DFT results

formula, symmetry, method, average volume per atom [Å³/atom]
GdBeGe, P-6m2, r2SCAN meta-GGA, 18
CoNi, P4/nmm, r2SCAN meta-GGA, 11